Relaxed structures from a DFT study of N at the Σ3 (112)[1-10] symmetric tilt grain boundary in bcc Ta

They can include metastable forms and reference structures, such as a clean host or a free molecule. Learned potentials proposed many of the starting structures, and made any amorphous part.

A slab (NTa108, net moment 5.7 μB), relaxed in r2SCAN with the first 12 atoms held:
109
Lattice="9.3474 0 0 4.6737 8.5862 0 0 0 35.62" pbc="T T F"
Ta 3.502 0.194 18.485
Ta 8.176 0.194 18.485
Ta 3.503 3.056 18.485
Ta 8.176 3.056 18.485
Ta 3.503 5.918 18.485
Ta 8.176 5.918 18.485
Ta 1.166 1.617 19.835
Ta 5.839 1.617 19.835
Ta 5.839 4.479 19.835
Ta 10.513 4.479 19.835
Ta 5.839 7.341 19.835
Ta 10.513 7.341 19.835
Ta 1.171 0.149 6.499
Ta 5.844 0.149 6.499
Ta 5.844 3.011 6.499
Ta 10.518 3.011 6.499
Ta 5.844 5.873 6.499
Ta 10.518 5.873 6.499
Ta 3.507 1.325 7.645
Ta 8.181 1.325 7.645
Ta 3.507 4.187 7.645
Ta 8.181 4.187 7.645
Ta 8.181 7.049 7.645
Ta 12.855 7.049 7.645
Ta 5.844 2.192 9.023
Ta 10.518 2.191 9.023
Ta 5.844 5.054 9.023
Ta 10.518 5.054 9.023
Ta 5.844 7.916 9.023
Ta 10.518 7.916 9.023
Ta 3.506 0.297 10.377
Ta 8.18 0.297 10.377
Ta 3.506 3.159 10.377
Ta 8.18 3.159 10.377
Ta 3.506 6.021 10.377
Ta 8.179 6.021 10.377
Ta 1.168 1.266 11.707
Ta 5.841 1.266 11.707
Ta 5.841 4.128 11.707
Ta 10.515 4.128 11.707
Ta 5.841 6.99 11.707
Ta 10.515 6.99 11.707
Ta 3.504 2.216 13.064
Ta 8.178 2.216 13.064
Ta 3.504 5.078 13.064
Ta 8.178 5.078 13.064
Ta 8.178 7.94 13.064
Ta 12.851 7.94 13.064
Ta 1.165 0.298 14.42
Ta 5.839 0.298 14.421
Ta 5.839 3.16 14.421
Ta 10.513 3.16 14.421
Ta 5.839 6.022 14.421
Ta 10.513 6.022 14.421
Ta 3.502 1.267 15.768
Ta 8.175 1.267 15.769
Ta 3.502 4.129 15.768
Ta 8.175 4.129 15.768
Ta 8.175 6.992 15.769
Ta 12.849 6.991 15.769
Ta 5.839 2.214 17.081
Ta 10.513 2.214 17.082
Ta 5.839 5.076 17.082
Ta 10.513 5.076 17.082
Ta 5.839 7.938 17.082
Ta 10.512 7.939 17.082
Ta 3.503 0.753 21.234
Ta 8.171 0.751 21.237
Ta 3.504 3.615 21.234
Ta 8.171 3.611 21.234
Ta 8.175 6.478 21.23
Ta 12.848 6.478 21.236
Ta 10.512 2.67 22.549
Ta 5.835 5.535 22.535
Ta 10.51 5.532 22.539
Ta 5.838 8.399 22.55
Ta 5.838 2.664 22.559
Ta 10.507 8.394 22.56
Ta 3.507 1.698 23.909
Ta 8.171 1.694 23.921
Ta 3.502 4.57 23.896
Ta 8.167 4.559 23.897
Ta 8.174 7.428 23.902
Ta 12.845 7.438 23.914
Ta 1.177 0.734 25.235
Ta 5.843 3.585 25.245
Ta 10.517 3.597 25.215
Ta 5.839 6.445 25.241
Ta 10.498 6.466 25.23
Ta 5.834 0.735 25.303
Ta 3.537 2.625 26.569
Ta 8.181 2.609 26.576
Ta 3.489 5.508 26.596
Ta 8.16 5.463 26.582
Ta 8.167 8.338 26.613
Ta 12.851 8.353 26.612
Ta 1.224 1.75 27.948
Ta 5.838 4.564 27.929
Ta 10.487 4.648 27.92
Ta 10.447 7.458 27.932
Ta 5.841 7.409 27.965
Ta 5.837 1.709 28.279
Ta 3.49 3.433 29.142
Ta 8.236 3.391 29.075
Ta 12.758 6.375 29.105
Ta 8.431 0.521 29.177
Ta 8.092 6.148 29.174
Ta 3.288 0.37 29.293
N 4.474 1.843 29.791

A slab (NTa107, net moment 6.7 μB), relaxed in r2SCAN with the first 12 atoms held:
108
Lattice="9.3474 0 0 4.6737 8.5862 0 0 0 35.62" pbc="T T F"
Ta 3.502 0.194 18.485
Ta 8.176 0.194 18.485
Ta 3.503 3.056 18.485
Ta 8.176 3.056 18.485
Ta 3.503 5.918 18.485
Ta 8.176 5.918 18.485
Ta 1.166 1.617 19.835
Ta 5.839 1.617 19.835
Ta 5.839 4.479 19.835
Ta 10.513 4.479 19.835
Ta 5.839 7.341 19.835
Ta 10.513 7.341 19.835
Ta 1.17 0.149 6.498
Ta 5.844 0.149 6.498
Ta 5.844 3.011 6.498
Ta 10.518 3.011 6.498
Ta 5.845 5.873 6.498
Ta 10.518 5.873 6.498
Ta 3.507 1.324 7.645
Ta 8.181 1.324 7.645
Ta 3.508 4.186 7.645
Ta 8.181 4.187 7.645
Ta 8.181 7.049 7.645
Ta 12.855 7.049 7.645
Ta 5.844 2.191 9.022
Ta 10.518 2.192 9.022
Ta 5.844 5.054 9.022
Ta 10.518 5.054 9.022
Ta 5.844 7.916 9.023
Ta 10.518 7.916 9.023
Ta 3.506 0.296 10.377
Ta 8.18 0.297 10.376
Ta 3.506 3.159 10.376
Ta 8.18 3.159 10.377
Ta 3.506 6.021 10.377
Ta 8.18 6.021 10.377
Ta 1.168 1.266 11.706
Ta 5.841 1.266 11.706
Ta 5.841 4.128 11.706
Ta 10.515 4.128 11.706
Ta 5.841 6.99 11.707
Ta 10.515 6.99 11.707
Ta 3.504 2.216 13.063
Ta 8.178 2.216 13.064
Ta 3.504 5.078 13.063
Ta 8.178 5.077 13.063
Ta 8.178 7.94 13.063
Ta 12.851 7.94 13.063
Ta 1.166 0.298 14.421
Ta 5.839 0.298 14.421
Ta 5.839 3.16 14.42
Ta 10.514 3.161 14.42
Ta 5.84 6.022 14.421
Ta 10.513 6.022 14.421
Ta 3.502 1.268 15.768
Ta 8.176 1.267 15.768
Ta 3.502 4.131 15.767
Ta 8.176 4.129 15.767
Ta 8.176 6.992 15.768
Ta 12.85 6.992 15.769
Ta 5.839 2.216 17.08
Ta 10.512 2.216 17.08
Ta 5.839 5.078 17.082
Ta 10.513 5.079 17.082
Ta 5.839 7.939 17.083
Ta 10.512 7.939 17.083
Ta 3.501 0.75 21.231
Ta 8.174 0.753 21.241
Ta 3.5 3.621 21.216
Ta 8.174 3.612 21.227
Ta 8.175 6.482 21.246
Ta 12.848 6.48 21.249
Ta 5.845 2.67 22.541
Ta 10.502 2.67 22.543
Ta 5.848 5.54 22.544
Ta 10.498 5.54 22.544
Ta 5.845 8.392 22.566
Ta 10.502 8.392 22.568
Ta 3.499 1.687 23.848
Ta 8.172 1.687 23.92
Ta 3.499 4.555 23.858
Ta 8.173 4.561 23.904
Ta 8.173 7.434 23.947
Ta 12.847 7.429 23.93
Ta 5.865 3.595 25.218
Ta 10.482 3.594 25.218
Ta 1.201 0.73 25.285
Ta 5.796 0.73 25.285
Ta 5.867 6.461 25.25
Ta 10.479 6.461 25.252
Ta 3.5 2.765 26.368
Ta 8.173 2.563 26.587
Ta 8.174 5.423 26.605
Ta 3.5 5.536 26.554
Ta 12.847 8.356 26.593
Ta 8.174 8.435 27.003
Ta 10.502 4.552 27.948
Ta 5.771 7.364 27.935
Ta 10.577 7.361 27.938
Ta 1.303 1.668 27.978
Ta 5.696 1.668 27.978
Ta 5.846 4.552 27.951
N 3.499 1.588 28.25
Ta 3.5 3.513 28.978
Ta 8.173 0.581 29.139
Ta 8.175 3.325 29.097
Ta 8.168 6.149 29.092
Ta 3.502 6.38 29.134

A slab (NTa108, net moment 4.8 μB), relaxed in r2SCAN with the first 12 atoms held:
109
Lattice="9.3474 0 0 4.6737 8.5862 0 0 0 35.62" pbc="T T F"
Ta 3.502 0.194 18.485
Ta 8.176 0.194 18.485
Ta 3.503 3.056 18.485
Ta 8.176 3.056 18.485
Ta 3.503 5.918 18.485
Ta 8.176 5.918 18.485
Ta 1.166 1.617 19.835
Ta 5.839 1.617 19.835
Ta 5.839 4.479 19.835
Ta 10.513 4.479 19.835
Ta 5.839 7.341 19.835
Ta 10.513 7.341 19.835
N 3.506 2.819 6.249
Ta 5.564 2.949 6.335
Ta 10.795 2.95 6.337
Ta 1.075 0.118 6.523
Ta 5.933 0.117 6.525
Ta 5.939 5.822 6.531
Ta 10.417 5.82 6.528
Ta 8.18 4.161 7.542
Ta 3.506 1.268 7.647
Ta 8.181 7.006 7.649
Ta 12.854 7.127 7.61
Ta 8.18 1.323 7.679
Ta 3.507 4.319 7.734
Ta 5.839 2.195 8.98
Ta 10.522 2.195 8.982
Ta 5.873 5.065 9.049
Ta 10.488 5.063 9.049
Ta 5.862 7.919 9.044
Ta 10.498 7.919 9.046
Ta 8.179 3.156 10.333
Ta 3.505 0.285 10.411
Ta 8.179 0.302 10.392
Ta 3.505 3.148 10.374
Ta 3.506 6.025 10.355
Ta 8.18 6.017 10.387
Ta 1.166 1.27 11.704
Ta 5.844 1.271 11.704
Ta 5.845 4.119 11.693
Ta 10.513 4.119 11.693
Ta 5.84 6.99 11.72
Ta 10.518 6.991 11.72
Ta 3.505 2.217 13.063
Ta 8.178 2.211 13.058
Ta 3.505 5.076 13.053
Ta 8.179 5.065 13.052
Ta 8.178 7.936 13.08
Ta 12.852 7.937 13.073
Ta 1.165 0.297 14.42
Ta 5.841 0.297 14.42
Ta 5.842 3.158 14.417
Ta 10.513 3.158 14.417
Ta 5.84 6.02 14.423
Ta 10.514 6.02 14.422
Ta 3.502 1.265 15.771
Ta 8.176 1.264 15.77
Ta 3.503 4.127 15.761
Ta 8.176 4.126 15.761
Ta 8.176 6.989 15.774
Ta 12.849 6.986 15.772
Ta 5.84 2.213 17.083
Ta 10.512 2.213 17.083
Ta 5.839 5.074 17.08
Ta 10.512 5.074 17.079
Ta 5.839 7.937 17.084
Ta 10.513 7.937 17.084
Ta 3.501 0.75 21.233
Ta 8.175 0.75 21.233
Ta 3.501 3.612 21.233
Ta 8.175 3.612 21.233
Ta 8.175 6.474 21.233
Ta 12.848 6.474 21.233
Ta 5.837 2.669 22.548
Ta 10.511 2.669 22.548
Ta 5.837 5.531 22.548
Ta 10.511 5.531 22.548
Ta 5.837 8.393 22.548
Ta 10.511 8.393 22.548
Ta 3.499 1.705 23.908
Ta 8.173 1.705 23.908
Ta 3.499 4.567 23.908
Ta 8.173 4.567 23.908
Ta 8.173 7.429 23.907
Ta 12.847 7.429 23.908
Ta 1.163 0.732 25.241
Ta 5.837 0.732 25.241
Ta 5.837 3.594 25.241
Ta 10.511 3.594 25.241
Ta 5.837 6.456 25.241
Ta 10.511 6.456 25.241
Ta 3.501 2.625 26.601
Ta 8.175 2.625 26.601
Ta 3.501 5.487 26.601
Ta 8.175 5.487 26.601
Ta 8.175 8.349 26.601
Ta 12.849 8.349 26.601
Ta 1.164 1.747 27.965
Ta 5.838 1.747 27.965
Ta 5.838 4.609 27.965
Ta 10.512 4.609 27.965
Ta 5.838 7.471 27.965
Ta 10.512 7.471 27.965
Ta 3.502 0.593 29.123
Ta 8.175 0.593 29.123
Ta 3.502 3.455 29.123
Ta 8.176 3.455 29.123
Ta 3.502 6.317 29.123
Ta 8.175 6.317 29.123

A slab (NTa108, net moment 7.5 μB), relaxed in r2SCAN with the first 12 atoms held:
109
Lattice="9.3474 0 0 4.6737 8.5862 0 0 0 35.62" pbc="T T F"
Ta 3.502 0.194 18.485
Ta 8.176 0.194 18.485
Ta 3.503 3.056 18.485
Ta 8.176 3.056 18.485
Ta 3.503 5.918 18.485
Ta 8.176 5.918 18.485
Ta 1.166 1.617 19.835
Ta 5.839 1.617 19.835
Ta 5.839 4.479 19.835
Ta 10.513 4.479 19.835
Ta 5.839 7.341 19.835
Ta 10.513 7.341 19.835
Ta 5.845 2.482 6.185
Ta 1.171 0.167 6.436
Ta 10.516 8.399 6.391
Ta 10.521 2.927 6.458
Ta 10.518 5.668 6.497
Ta 5.844 5.967 6.615
N 5.844 3.997 7.45
Ta 3.539 1.236 7.566
Ta 8.149 1.234 7.567
Ta 3.595 4.098 7.64
Ta 8.094 4.097 7.638
Ta 8.186 6.975 7.656
Ta 12.849 6.976 7.657
Ta 5.844 2.21 8.918
Ta 10.517 2.18 9
Ta 10.517 4.99 9.041
Ta 10.517 7.853 9.016
Ta 5.844 7.963 9.023
Ta 5.843 5.157 9.222
Ta 3.536 0.298 10.348
Ta 8.149 0.299 10.347
Ta 3.518 3.15 10.351
Ta 8.168 3.151 10.35
Ta 3.474 6.021 10.401
Ta 8.211 6.022 10.402
Ta 1.169 1.258 11.658
Ta 5.842 1.26 11.689
Ta 10.516 4.107 11.7
Ta 5.842 6.989 11.726
Ta 10.516 6.981 11.715
Ta 5.843 4.111 11.764
Ta 3.508 2.212 13.049
Ta 8.175 2.212 13.048
Ta 3.497 5.077 13.078
Ta 8.186 5.077 13.078
Ta 8.187 7.944 13.061
Ta 12.844 7.944 13.061
Ta 1.166 0.297 14.4
Ta 5.84 0.3 14.413
Ta 5.84 3.159 14.429
Ta 10.513 3.152 14.412
Ta 5.839 6.025 14.431
Ta 10.513 6.017 14.431
Ta 3.5 1.263 15.761
Ta 8.177 1.263 15.761
Ta 3.496 4.124 15.772
Ta 8.181 4.124 15.771
Ta 8.178 6.989 15.775
Ta 12.847 6.989 15.775
Ta 5.839 2.212 17.081
Ta 10.513 2.212 17.078
Ta 5.839 5.073 17.082
Ta 10.513 5.073 17.088
Ta 5.838 7.938 17.079
Ta 10.512 7.938 17.083
Ta 3.501 0.75 21.233
Ta 8.175 0.75 21.233
Ta 3.501 3.612 21.233
Ta 8.174 3.612 21.233
Ta 8.175 6.474 21.233
Ta 12.848 6.474 21.233
Ta 5.837 2.669 22.548
Ta 10.51 2.67 22.548
Ta 5.837 5.531 22.548
Ta 10.51 5.532 22.548
Ta 5.836 8.393 22.549
Ta 10.51 8.394 22.548
Ta 3.499 1.705 23.908
Ta 8.173 1.704 23.908
Ta 3.499 4.567 23.908
Ta 8.173 4.567 23.908
Ta 8.173 7.429 23.908
Ta 12.846 7.429 23.908
Ta 1.163 0.732 25.241
Ta 5.836 0.732 25.241
Ta 5.836 3.594 25.241
Ta 10.51 3.594 25.241
Ta 5.836 6.456 25.241
Ta 10.51 6.456 25.241
Ta 3.501 2.625 26.601
Ta 8.175 2.625 26.601
Ta 3.501 5.487 26.601
Ta 8.175 5.487 26.601
Ta 8.175 8.349 26.601
Ta 12.849 8.349 26.601
Ta 1.164 1.747 27.965
Ta 5.838 1.747 27.965
Ta 5.838 4.609 27.965
Ta 10.511 4.609 27.965
Ta 5.838 7.471 27.965
Ta 10.511 7.471 27.965
Ta 3.502 0.593 29.123
Ta 8.175 0.593 29.123
Ta 3.501 3.455 29.123
Ta 8.175 3.455 29.123
Ta 3.501 6.317 29.123
Ta 8.175 6.317 29.123

A slab (NTa108, net moment 5.8 μB), relaxed in r2SCAN with the first 12 atoms held:
109
Lattice="9.3474 0 0 4.6737 8.5862 0 0 0 35.62" pbc="T T F"
Ta 3.502 0.194 18.485
Ta 8.176 0.194 18.485
Ta 3.503 3.056 18.485
Ta 8.176 3.056 18.485
Ta 3.503 5.918 18.485
Ta 8.176 5.918 18.485
Ta 1.166 1.617 19.835
Ta 5.839 1.617 19.835
Ta 5.839 4.479 19.835
Ta 10.513 4.479 19.835
Ta 5.839 7.341 19.835
Ta 10.513 7.341 19.835
Ta 1.171 0.149 6.499
Ta 5.844 0.148 6.499
Ta 5.844 3.01 6.499
Ta 10.518 3.011 6.499
Ta 5.845 5.872 6.499
Ta 10.518 5.872 6.499
Ta 3.508 1.324 7.645
Ta 8.181 1.324 7.645
Ta 3.508 4.186 7.645
Ta 8.181 4.186 7.645
Ta 8.182 7.048 7.645
Ta 12.856 7.048 7.645
Ta 5.845 2.191 9.023
Ta 10.518 2.191 9.023
Ta 5.845 5.053 9.023
Ta 10.518 5.053 9.023
Ta 5.845 7.915 9.023
Ta 10.518 7.915 9.023
Ta 3.506 0.296 10.377
Ta 8.18 0.296 10.377
Ta 3.506 3.158 10.377
Ta 8.18 3.158 10.377
Ta 3.506 6.02 10.377
Ta 8.18 6.02 10.377
Ta 1.168 1.266 11.707
Ta 5.842 1.265 11.707
Ta 5.842 4.128 11.707
Ta 10.516 4.128 11.707
Ta 5.842 6.99 11.707
Ta 10.515 6.99 11.707
Ta 3.505 2.215 13.064
Ta 8.178 2.215 13.064
Ta 3.504 5.077 13.064
Ta 8.178 5.077 13.064
Ta 8.178 7.939 13.064
Ta 12.852 7.939 13.064
Ta 1.166 0.297 14.421
Ta 5.839 0.298 14.421
Ta 5.84 3.16 14.421
Ta 10.514 3.159 14.421
Ta 5.84 6.022 14.421
Ta 10.514 6.021 14.421
Ta 3.502 1.267 15.768
Ta 8.176 1.266 15.769
Ta 3.502 4.129 15.769
Ta 8.176 4.128 15.768
Ta 8.177 6.99 15.769
Ta 12.85 6.991 15.769
Ta 5.839 2.215 17.082
Ta 10.513 2.214 17.082
Ta 5.839 5.076 17.082
Ta 10.513 5.076 17.082
Ta 5.839 7.939 17.082
Ta 10.513 7.938 17.082
Ta 3.497 0.753 21.235
Ta 8.181 0.755 21.235
Ta 3.498 3.614 21.233
Ta 8.178 3.616 21.234
Ta 8.17 6.48 21.241
Ta 12.848 6.48 21.233
Ta 5.841 2.671 22.546
Ta 10.508 5.536 22.539
Ta 10.507 8.397 22.54
Ta 10.518 2.671 22.558
Ta 5.832 5.527 22.551
Ta 5.838 8.389 22.557
Ta 3.493 1.699 23.924
Ta 8.196 1.709 23.902
Ta 3.493 4.554 23.893
Ta 8.184 4.573 23.904
Ta 8.166 7.437 23.911
Ta 12.845 7.421 23.897
Ta 5.842 0.738 25.194
Ta 5.851 3.609 25.233
Ta 5.82 6.443 25.225
Ta 10.484 6.467 25.223
Ta 1.176 0.731 25.3
Ta 10.533 3.597 25.25
Ta 3.514 2.642 26.601
Ta 8.266 2.629 26.596
Ta 3.482 5.477 26.601
Ta 8.167 5.505 26.609
Ta 12.818 8.353 26.56
Ta 8.152 8.391 26.676
Ta 5.97 1.84 27.805
Ta 5.611 7.3 27.926
Ta 5.864 4.586 27.989
Ta 10.48 4.605 27.988
Ta 10.512 7.502 27.951
Ta 1.305 1.614 28.146
N 7.125 8.394 28.756
Ta 8.022 0.567 29.109
Ta 3.439 3.51 29.136
Ta 8.148 6.468 29.068
Ta 8.369 3.346 29.16
Ta 12.636 6.277 29.198
Ta 4.046 0.787 29.344
